Computed values

[HSE06] NaFeO3 (R-3): lowest optical phonon at the zone centre (negative if imaginary) = 184.4 cm⁻¹
[PBEsol] NbCuZn2 (P4/mmm): density of states within about 0.2 eV of the Fermi level = 0.384 states/eV per atom, mean Fermi velocity = 6.503 10⁵ m/s, shear modulus (Hill average) = 64.58 GPa, Young's modulus (Hill average) = 169.3 GPa, elastic constant C11 = 224.2 GPa, elastic constant C12 = 108.2 GPa